Simulation summary

In_Zr (6-fold site) in hexagonal ZrO (1 out of 18) was studied in DFT (PBEsol), where its ΔE_sub equals 4.05 eV.
Within r2SCAN meta-GGA, Ni_N in pyrite PtN2 (1 out of 16) is found to have a ΔE_sub of 3.68 eV.
Ta_Ag in rhombohedral AgInSe2 (R-3m) (1 out of 13) was studied in HSE06 hybrid DFT (remark: doubtful: it includes the strain energy of another functional's geometry), where its ΔE_sub equals 0.16 eV.
Sb_Se (site 1 of 5) in triclinic HfSSe (P1) (1 out of 10) was studied in r²SCAN+D3(BJ)-ATM (remark: doubtful: it includes the strain energy of another functional's geometry), where its ΔE_sub equals 2.89 eV.